Calculated properties

Crystal & Symmetry & Functional & Magnetic moment per atom [μB/atom] \\
\hline
InZr$_{6}$Sc$_{3}$ & P2$_{1}$/m & r²SCAN & 0.00 \\
PaLiO$_{3}$ & Pnma & r²SCAN & 0.00 \\
antiperovskite Fe3SnC & Pm-3m & r²SCAN & 0.00 \\
CdLiI$_{3}$ & P$\bar{3}$m1 & r2SCAN+rVV10 & 0.00 \\